First-principles data

F₆Li₂Te [P3̄1m]
functional: DFT (r2SCAN)
remark: without LO-TO splitting
highest zone-center phonon: 522 cm⁻¹

CrO₃Y [R3̄c]
functional: hybrid DFT (HSE06)
remark: not the ground state
magnetic moment: 0.6 μB per atom

BaCa₂OSb₂Sr [I4mm]
functional: rSCAN
hole mass (harmonic mean over directions): 0.254 m_e

Cs₂F₆RbSb [Fm3̄m]
functional: HSE12s+SOC
lowest optical phonon at the zone centre (negative if imaginary): -103.5 cm⁻¹